Calculated properties

formula & symmetry & theory & result \\
\hline
Ag$_2$In & Cmcm, #63 & r2SCAN & reflectivity at 450 nm 70 %; reflectivity at 550 nm 65 %; reflectivity at 633 nm 63 %; reflectivity at 650 nm 66 % \\
WCoNi4 & C2/m & r2SCAN & bulk modulus K 247 GPa \\
Tl$_2$CdCoF$_6$ & P2/m, #10 & r2SCAN+U & electron density-of-states effective mass 0.59 m_0; electron effective density of states (Nc) at 300 K 1.1e+19 cm^-3; separation between the lowest conduction band and the next one of the same spin 0.41 eV; hole mass 21 m_0; effective hole mass for density of states calculations 11 m_0; hole effective density of states (Nv) at 300 K 8.6e+20 cm^-3 \\
Ra$_2$LuNpO$_6$ & Fm$\bar{3}$m, #225 & HSE06 & calculated band gap E$_g$ 3.05 eV \\
ZrCrMn & Imma & r2SCAN & absorptive part ε$_2$ of the interband dielectric function averaged from 800 to 2500 nm 40 \\
Sc$_2$SnO & Pnma, #62 & r2SCAN & total spin magnetic moment with spin-orbit coupling 0.47 μB per formula unit \\
PtSeO$_3$ & P2$_1$/m, #11 & r2SCAN+rVV10 & EFG V$_{zz}$ (Se) -36.3 ×10²¹ V/m²; (V$_{xx}$ − V$_{yy}$)/V$_{zz}$ at the Se site 0.09 \\
YbCuGe & P6$_3$/mmc, #194 & r2SCAN & ytterbium 5d occupation number per atom 2.0; centre of gravity of the occupied Yb 5d states with respect to the Fermi energy -3.40 eV; ytterbium 4f occupation number per atom 13.6; centre of gravity of the occupied Yb 4f states with respect to the Fermi energy -0.73 eV; copper 3d occupation number per atom 9.7; centre of gravity of the occupied Cu 3d states with respect to the Fermi energy -3.15 eV \\
Sr3Fe2WO9 & C2/m & r2SCAN+U & energy above the convex hull 0.0 meV per atom; D$_{calc}$ 6.33 g cm⁻³ \\
Nb3Mo2Au & P4/mmm & r2SCAN & unscreened plasma energy of the conduction electrons 4.54 eV; minimum unscreened plasma energy over polarizations 4.30 eV; lowest-energy plasmon 11.94 eV; plasmonic figure of merit −ε′/ε″ at 633 nm 0.18; solar absorptance of an opaque sample 37 %; daylight transmittance of a 10 nm film 14 % \\
Cu$_7$P & Fm$\bar{3}$m, #225 & r2SCAN & average QTAIM atomic volume of Cu 11.1 Å³; average QTAIM atomic volume of P 14.9 Å³ \\
CeLi$_2$Cl$_6$ & P$\bar{3}$1c & r2SCAN+rVV10 shifted to the HSE06 gap & absorption threshold for vertical transitions at α = 1 μm⁻¹ 3.40 eV; calculated absorption onset energy minus bandgap 0.18 eV; absorption threshold for vertical transitions at α = 10 μm⁻¹ 3.46 eV; absorption coefficient at 589 nm from direct transitions 0.00 per μm; ideal PCE at 0.5 μm absorber thickness (direct transitions only) 1.8 % \\